Calculated properties

non-crystalline In-Ga oxide of metal composition In:Ga = 1:5, O atom (bonded to 1 In and 2 Ga; 3.97 Å from the defect) at interstitial H (charge -1; as H on metal; nearest metals Ga at 1.7 Å, In at 1.8 Å, Ga at 2.3 Å, In at 2.8 Å and Ga at 3.6 Å) by r2SCAN (remark: not checked against measurements; a learned potential made the glass; usually not the lowest form at this charge; without the cell's charged background, about 0.2 eV higher per unit of positive charge; with the core hole its sign may differ) → initial-state O 1s core-level shift (CLS) from the mean O binding energy in the defect-free film 0.55 eV, initial-state O 1s core-level shift (CLS) from the same atom's binding energy in the pristine structure -0.27 eV
InGaZnO4 in a low-density amorphous state at 5.53 g/cm³, O atom (bonded to 2 In and 1 Zn; 3.61 Å from the defect) at an O vacancy with one H 2.6 Å away (charge -1; as H on metal; the missing O was bonded to 2 In and 1 Zn; the metals nearest to the vacant site are In at 1.5 Å, In at 1.9 Å, Zn at 3.3 Å, Zn at 3.4 Å and Zn at 3.5 Å) by r2SCAN (remark: not checked against measurements; a learned potential made the glass; the structure isn't a minimum in HSE06; metals trap two of the electrons, and in HSE06 such forms are almost never as stable as charge +1; without the cell's charged background, about 0.2 eV higher per unit of positive charge; with the core hole its sign may differ) → initial-state O 1s core-level shift (CLS) from the mean O binding energy in the defect-free film -0.29 eV, initial-state O 1s core-level shift (CLS) from the same atom's binding energy in the pristine structure 0.33 eV
non-crystalline In-Ga oxide of metal composition In:Ga = 1:1, O atom (bonded to 2 In and 1 Ga; 3.82 Å from the defect) at interstitial H (charge +1; as a hydroxyl; nearest metals Ga at 2.4 Å, In at 2.6 Å, In at 2.6 Å, In at 2.7 Å and In at 2.9 Å) by r2SCAN (remark: not checked against measurements; a learned potential made the glass; without the cell's charged background, about 0.2 eV higher per unit of positive charge; with the core hole its sign may differ) → initial-state O 1s core-level shift (CLS) from the mean O binding energy in the defect-free film 0.24 eV, initial-state O 1s core-level shift (CLS) from the same atom's binding energy in the pristine structure 0.51 eV
non-crystalline In-Zn oxide of metal composition In:Zn = 1:2, O atom (bonded to 4 Zn; 3.17 Å from the defect) at interstitial H (charge +1; as a hydroxyl; nearest metals Zn at 2.5 Å, Zn at 2.6 Å, Zn at 2.6 Å, Zn at 2.7 Å and Zn at 2.9 Å) by r2SCAN (remark: not checked against measurements; a learned potential made the glass; without the cell's charged background, about 0.2 eV higher per unit of positive charge; with the core hole its sign may differ) → initial-state O 1s core-level shift (CLS) from the mean O binding energy in the defect-free film 0.26 eV, initial-state O 1s core-level shift (CLS) from the same atom's binding energy in the pristine structure -0.02 eV
non-crystalline In–Ga–Zn oxide with [In]:[Ga]:[Zn] = 2:3:1, O atom (bonded to 1 In, 1 Ga and 1 Zn; 3.57 Å from the defect) at interstitial H (charge +1; as a hydroxyl; nearest metals Ga at 2.5 Å, In at 2.6 Å, In at 2.6 Å, In at 2.8 Å and Zn at 3.2 Å) by r2SCAN (remark: not checked against measurements; a learned potential made the glass; includes a lasting rearrangement of the glass; without the cell's charged background, about 0.2 eV higher per unit of positive charge; with the core hole its sign may differ) → initial-state O 1s core-level shift (CLS) from the mean O binding energy in the defect-free film -0.19 eV, initial-state O 1s core-level shift (CLS) from the same atom's binding energy in the pristine structure 0.10 eV
amorphous In-Ga-Zn oxide (In:Ga:Zn = 1:4:1), O atom (bonded to 2 Ga and 1 Zn; 3.72 Å from the defect) at interstitial H (charge -1; as a hydroxyl; nearest metals Zn at 2.4 Å, Ga at 2.4 Å, Ga at 2.4 Å, Ga at 2.5 Å and Ga at 2.7 Å) by r2SCAN (remark: not checked against measurements; a learned potential made the glass; metals trap two of the electrons, and in HSE06 such forms are almost never as stable as charge +1; includes a lasting rearrangement of the glass; without the cell's charged background, about 0.2 eV higher per unit of positive charge; with the core hole its sign may differ) → initial-state O 1s core-level shift (CLS) from the mean O binding energy in the defect-free film -0.18 eV, initial-state O 1s core-level shift (CLS) from the same atom's binding energy in the pristine structure -0.06 eV
non-crystalline In-Ga oxide of metal composition In:Ga = 1:2, O atom (bonded to 3 Ga; 2.48 Å from the defect) at interstitial H (charge +1; as a hydroxyl; nearest metals Ga at 2.3 Å, Ga at 2.4 Å, In at 2.8 Å, Ga at 3.0 Å and Ga at 3.0 Å) by r2SCAN (remark: not checked against measurements; a learned potential made the glass; without the cell's charged background, about 0.2 eV higher per unit of positive charge; with the core hole its sign may differ) → initial-state O 1s core-level shift (CLS) from the mean O binding energy in the defect-free film -0.42 eV, initial-state O 1s core-level shift (CLS) from the same atom's binding energy in the pristine structure 0.15 eV
amorphous In-Zn oxide (In:Zn = 2:1), O atom (bonded to 4 In; 3.04 Å from the defect) at an O vacancy (charge +2; the missing O was bonded to 4 In; nearest metals In at 2.1 Å, In at 2.3 Å, In at 2.5 Å, In at 2.6 Å and In at 3.3 Å) by r2SCAN (remark: not checked against measurements; a learned potential made the glass; without the cell's charged background, about 0.2 eV higher per unit of positive charge; with the core hole its sign may differ) → initial-state O 1s core-level shift (CLS) from the mean O binding energy in the defect-free film 0.59 eV, initial-state O 1s core-level shift (CLS) from the same atom's binding energy in the pristine structure 0.34 eV
non-crystalline In–Ga–Zn oxide with [In]:[Ga]:[Zn] = 3:1:1, O atom (bonded to 1 In, 1 Ga and 1 Zn; 2.53 Å from the defect) at interstitial H (charge -1; as H on metal; nearest metals In at 1.9 Å, In at 1.9 Å, Ga at 3.2 Å, Ga at 3.3 Å and Ga at 3.3 Å) by r2SCAN (remark: not checked against measurements; a learned potential made the glass; usually not the lowest form at this charge; without the cell's charged background, about 0.2 eV higher per unit of positive charge; with the core hole its sign may differ) → initial-state O 1s core-level shift (CLS) from the mean O binding energy in the defect-free film -0.26 eV, initial-state O 1s core-level shift (CLS) from the same atom's binding energy in the pristine structure -0.28 eV
non-crystalline Ga-Zn oxide of metal composition Ga:Zn = 5:1, O atom (bonded to 3 Ga; 3.18 Å from the defect) at interstitial H (charge +1; as a hydroxyl; nearest metals Ga at 2.4 Å, Zn at 2.5 Å, Ga at 3.0 Å, Ga at 3.1 Å and Ga at 3.2 Å) by r2SCAN (remark: not checked against measurements; a learned potential made the glass; without the cell's charged background, about 0.2 eV higher per unit of positive charge; with the core hole its sign may differ) → initial-state O 1s core-level shift (CLS) from the mean O binding energy in the defect-free film 0.07 eV, initial-state O 1s core-level shift (CLS) from the same atom's binding energy in the pristine structure 0.14 eV
non-crystalline Ga-Zn oxide of metal composition Ga:Zn = 2:1, O atom (bonded to 2 Ga and 1 Zn; 3.21 Å from the defect) at an O vacancy (charge +2; the missing O was bonded to 2 Ga and 1 Zn; nearest metals Ga at 2.1 Å, Zn at 2.1 Å, Ga at 2.5 Å, Zn at 2.8 Å and Ga at 3.1 Å) by r2SCAN (remark: not checked against measurements; a learned potential made the glass; includes a lasting rearrangement of the glass; without the cell's charged background, about 0.2 eV higher per unit of positive charge; with the core hole its sign may differ) → initial-state O 1s core-level shift (CLS) from the mean O binding energy in the defect-free film 0.44 eV, initial-state O 1s core-level shift (CLS) from the same atom's binding energy in the pristine structure 0.50 eV
non-crystalline In–Ga–Zn oxide with [In]:[Ga]:[Zn] = 1:3:6, O atom (bonded to 1 Ga and 3 Zn; 2.94 Å from the defect) at an O vacancy with one H 2.9 Å away (charge -1; as H on metal; the missing O was bonded to 1 Ga and 2 Zn; the metals nearest to the vacant site are Ga at 1.5 Å, Zn at 1.7 Å, Zn at 1.8 Å, Zn at 2.7 Å and Ga at 3.3 Å) by r2SCAN (remark: not checked against measurements; a learned potential made the glass; metals trap two of the electrons, and in HSE06 such forms are almost never as stable as charge +1; without the cell's charged background, about 0.2 eV higher per unit of positive charge; with the core hole its sign may differ) → initial-state O 1s core-level shift (CLS) from the mean O binding energy in the defect-free film -0.31 eV, initial-state O 1s core-level shift (CLS) from the same atom's binding energy in the pristine structure -0.36 eV
amorphous In-Zn oxide (In:Zn = 5:1), O atom (bonded to 3 In and 2 Zn; 3.97 Å from the defect) at two interstitial H from a split H2 (charge 0; as one H on metal and a hydroxyl; the metals nearest to either H are In at 1.8 Å, Zn at 2.3 Å, In at 2.6 Å, In at 2.8 Å and In at 3.2 Å) by r2SCAN (remark: not checked against measurements; a learned potential made the glass; with the core hole its sign may differ) → initial-state O 1s core-level shift (CLS) from the mean O binding energy in the defect-free film 0.12 eV, initial-state O 1s core-level shift (CLS) from the same atom's binding energy in the pristine structure 0.00 eV
amorphous In-Ga-Zn oxide (In:Ga:Zn = 2:1:3), O atom (bonded to 3 In and 1 Zn; 2.73 Å from the defect) at an O vacancy holding two H (charge 0; as two H on metals; the missing O was bonded to 3 In and 1 Zn; nearest metals In at 2.0 Å, Zn at 2.3 Å, In at 2.5 Å, In at 2.5 Å and Zn at 2.6 Å) by r2SCAN (remark: not checked against measurements; a learned potential made the glass; with the core hole its sign may differ) → initial-state O 1s core-level shift (CLS) from the mean O binding energy in the defect-free film 0.06 eV, initial-state O 1s core-level shift (CLS) from the same atom's binding energy in the pristine structure -0.23 eV
non-crystalline In–Ga–Zn oxide with [In]:[Ga]:[Zn] = 1:2:1, O atom (bonded to 2 Ga and 2 Zn; to 2 Ga and 1 Zn without the defect; 3.66 Å from the defect) at an O vacancy holding one H (charge -1; as H on metal; the missing O was bonded to 1 In and 2 Ga; nearest metals Ga at 1.7 Å, Ga at 2.1 Å, Ga at 2.5 Å, In at 3.2 Å and In at 3.4 Å) by r2SCAN (remark: not checked against measurements; a learned potential made the glass; metals trap two of the electrons, and in HSE06 such forms are almost never as stable as charge +1; includes a lasting rearrangement of the glass; without the cell's charged background, about 0.2 eV higher per unit of positive charge; with the core hole its sign may differ) → initial-state O 1s core-level shift (CLS) from the mean O binding energy in the defect-free film -0.10 eV, initial-state O 1s core-level shift (CLS) from the same atom's binding energy in the pristine structure -0.18 eV
non-crystalline In–Ga–Zn oxide with [In]:[Ga]:[Zn] = 5:1:3, O atom (bonded to 4 In; 2.43 Å from the defect) at an O vacancy (charge +2; the missing O was bonded to 2 In and 2 Zn; nearest metals Zn at 2.4 Å, In at 2.6 Å, Zn at 2.6 Å, In at 2.7 Å and In at 3.3 Å) by r2SCAN (remark: not checked against measurements; a learned potential made the glass; includes a lasting rearrangement of the glass; without the cell's charged background, about 0.2 eV higher per unit of positive charge; with the core hole its sign may differ) → initial-state O 1s core-level shift (CLS) from the mean O binding energy in the defect-free film 0.15 eV, initial-state O 1s core-level shift (CLS) from the same atom's binding energy in the pristine structure 0.23 eV